Be12Au (space group I4/mmm), neutral N(i), 52-atom cell, Au-rich growth conditions
functional: HSE06 hybrid DFT
remark: doubtful: it includes the strain energy of another functional's geometry
defect formation energy: 0.76 eV

ordered Zr0.5Ti0.5I2, neutral Ti(Zr) in a sheet, 36-site supercell, all Δμ = 0 relative to the elemental phases
functional: HSE06 hybrid DFT
defect formation energy: 0.69 eV

Mg2SiTe4 (space group I-42m), neutral Si(Te), 56-site supercell, all Δμ = 0 relative to the elemental phases
functional: DFT-LDA
remark: doubtful: it includes the strain energy of another functional's geometry
defect formation energy: 2.37 eV

Pd5SnSe (space group P4/mmm), neutral Se vacancy, 28-atom cell, from the pure elements
functional: mBEEF
remark: doubtful: it includes the strain energy of another functional's geometry
defect formation energy: 1.47 eV

CsZnAs (space group P6_3/mmc), neutral Zn(As), 24-site supercell, all Δμ = 0 relative to the elemental phases
functional: SevenNet-l3i5 (machine-learned potential)
defect formation energy: 1.62 eV

Sn2AsTe (space group P-3m1), neutral Sn(As) (site 1 of 2), 36-site supercell, all Δμ = 0 relative to the elemental phases
functional: optB88-vdW
remark: doubtful: it includes the strain energy of another functional's geometry
defect formation energy: 0.29 eV

Ba3Ti2PbO9 (space group Amm2), neutral O(i), 30-site supercell, all Δμ = 0 relative to the elemental phases
functional: DFT (PBEsol)
defect formation energy: 2.57 eV

Zr5Pb3As (space group P63/mcm), neutral Zr vacancy (8-fold site), 36-atom cell, from the pure elements
functional: DFT (PBEsol)
defect formation energy: 2.39 eV